First-principles data

Q: What does LDA give for Pb2ZrTiO6 [P4/mmm] (at 9 GPa)?
A: The reciprocal of the direction-averaged inverse hole effective mass is 0.369 mₑ.

Task: estimate the PBE+D3(BJ) result for ordered W0.25Mo0.75S2 [Imm2] (biaxial ε_∥ = +1%, (010) plane) (remark: doubtful).
Answer: electron band mass 0.62 mₑ

Q: What does GGA-PBEsol give for InGaAl2N4 [Pm]?
A: The lattice parameter along the a axis is 5.241 Å, the length of lattice vector b is 3.220 Å, the cell length c is 5.610 Å, the D_calc is 5.165 g/cm3, the average nearest-neighbor distance is 1.923 Å and the β angle of the conventional unit cell is 90.35 deg.

Task: estimate the MACE-MPA-0 (machine-learned potential) result for FeCo4 [I4/mmm] (uniaxially strained by -1% along [100]).
Answer: V/N 11.2 Å³ per atom

Task: estimate the GGA-PBE result for CdBeSSe [P3m1].
Answer: reciprocal of the direction-averaged inverse hole effective mass 0.374 mₑ

Q: What does GGA-PBEsol give for a freestanding sheet of TiSSe?
A: The density of states within about 0.2 eV of the Fermi energy is 0.246 states/eV per atom.

Task: estimate the vdW-DF-cx result for Ba2FeTaO6 (barium iron tantalate) [P4/mmm] (biaxial ε_∥ = -3%, (001) plane) (remark: not the ground state).
Answer: net magnetization 0.39 μB per atom

Task: estimate the PET-OMAD-S (machine-learned potential) result for Sr2TiSnO6 [P4/mmm] (pressurized to 3 GPa).
Answer: lowest ω_opt(Γ) (< 0 if imaginary) -170.3 1/cm

Q: What does GGA-PBEsol give for Sr2ZrPbO6 [Amm2] (lattice parameters set to Sr2ZrTiO6 values)?
A: The average nearest-neighbor distance is 2.133 Å and the avg. NN distance at the Pb site (4 neighbors) is 2.032 Å.

Q: What does PBE+D3(BJ) give for ordered MoSe1.5Te0.5 [P3m1]?
A: The D_calc is 7.417 g/cm3, the average nearest-neighbor distance is 2.562 Å, the lattice parameter along the a axis is 3.331 Å, the cell length c is 12.96 Å and the avg. NN distance at the Mo site (6 neighbors) is 2.577 Å.

Task: estimate the r²SCAN result for Li2PtC2 [P-3m1].
Answer: V/N 13.3 Å³ per atom

Task: estimate the GGA-PBE result for ordered Hf0.25Ti0.75O2 [Cmmm] (biaxial ε_∥ = +4.5%, (010) plane).
Answer: reciprocal of the direction-averaged inverse hole effective mass 2.518 mₑ, strain energy 70.63 meV per atom and mean in-plane stress (negative in compression) 20.71 GPa

Q: What does rev-vdW-DF2 give for WV3Se2Te6 [P3m1]?
A: The density of states within about 0.4 eV of the Fermi energy is 0.542 states/eV per atom, the spin polarization near E_F is -17.11 % and the maximum site-projected spin moment is 0.817 μ_B.

Task: estimate the GGA-PBEsol result for W3Nb2 [I4/mmm].
Answer: bulk modulus 263 GPa

Q: What does PET-OMat-S (machine-learned potential) give for SiNbAlC [P-3m1]?
A: The lowest ω_opt(Γ) (< 0 if imaginary) is 28.34 1/cm.

Task: estimate the LDA result for PtMoTe4 [P-6m2] (biaxial ε_∥ = +1%, (0001) plane).
Answer: density of states within about 0.2 eV of the Fermi energy 0.499 states/eV per atom

Task: estimate the LDA result for Cd2ZnSTe2 [Imm2] (biaxial ε_∥ = -2%, (001) plane).
Answer: strain energy 4.169 meV per atom and mean in-plane stress (negative in compression) -1.183 GPa

Q: What does GW (G₀W₀@PBE) give for Mg2ZnO3 [P-3m1] (+2% biaxial strain in (0001), no Poisson relaxation)?
A: The calculated minimum direct energy gap is 5.268 eV.

Task: estimate the PET-OMat-S (machine-learned potential) result for ordered Sc0.6Al0.4N [R-3m].
Answer: V/N 10.3 Å³ per atom

Task: estimate the PBE+D3(BJ) result for ordered W0.5Mo0.5STe [Pm].
Answer: formation energy from the elements -0.50 eV atom⁻¹

Q: What does GGA-PBEsol give for HgPbSTe [P3m1]?
A: The formation energy from the elements is -0.25 eV atom⁻¹.

Task: estimate the r²SCAN result for Pb2NbTiO6 [P4/mmm] (+2% uniaxial strain along [110]).
Answer: net magnetization 0.07 μB per atom

Task: estimate the LDA result for CdSn5O6 [Cm] (remark: without LO-TO splitting).
Answer: highest phonon wavenumber at q = 0 (without LO–TO splitting) 551 1/cm

Q: What does SevenNet-l3i5 (machine-learned potential) give for BaMgHfTiO6 [Pmmm]?
A: The V/N is 13.2 Å³ per atom.